Computed values

1. Sn2S3, neutral S vacancy (4-fold site) in a sheet, 30-atom cell: PBEsol electron affinity (EA) 4.74 eV
2. monoclinic Cl4HgK2 (space group C2/m), (001) surface plane, d_slab = 6.9 Å: HSEsol electron affinity (EA) 2.51 eV
3. monoclinic Ge2Sc2Se5 (space group Cm), (010) surface plane, d_slab = 10.9 Å: LDA electron affinity (EA) 3.83 eV
4. trigonal GaIn2NSb2 (space group P3m1), (11-20) surface plane, d_slab = 4.1 Å: HSE06 (remark: doubtful: this k-mesh is coarse for a metal) electron affinity (EA) 3.43 eV
5. monoclinic CdGe2O6Sn (space group C2/c), (001) surface plane, d_slab = 10.5 Å: r²SCAN electron affinity (EA) 3.87 eV
6. rhombohedral potassium sulfhydrate (space group R3m), (11-20) surface plane, d_slab = 7.4 Å: LDA electron affinity (EA) 2.15 eV
7. Tl2TiO3 (space group Pnma), (100) surface, 6.3 Å film: HSE06 electron affinity (EA) 2.12 eV
8. trigonal AlN2Sc (space group P3m1), (11-20) surface plane, d_slab = 8.3 Å: HSE06 electron affinity (EA) 1.78 eV
9. KNa2Sb, (110) film, about 8 Å thick, with Li for the outermost Na: HISS+SOC electron affinity (EA) 2.71 eV
10. GaAl4P4As (space group Cm), (010) surface, 7.8 Å film: WC+SOC electron affinity (EA) 4.34 eV
11. monoclinic CdMg2Se4Zn (space group Cm), (010) surface plane, d_slab = 6.3 Å: PBEsol electron affinity (EA) 3.65 eV
12. CdSbSe2I (space group C2/m), (110) surface, 7.9 Å film: MGGAC electron affinity (EA) 4.23 eV
13. In2STe, P-on-S substitution in a sheet, 1 of 9 replaced: r²SCAN (remark: doubtful) electron affinity (EA) 5.54 eV
14. rhombohedral Pb2SeSn2Te3 (space group R-3m), (10-10) surface plane, d_slab = 6.4 Å: PBEsol electron affinity (EA) 4.28 eV
15. Nb2Sn3S7Se3 (space group Cm), sheet, 1 layer: rVV10 electron affinity (EA) 5.60 eV
16. monoclinic S3SnSr2 (space group C2/c), (001) surface plane, d_slab = 7.9 Å: HSEsol electron affinity (EA) 1.36 eV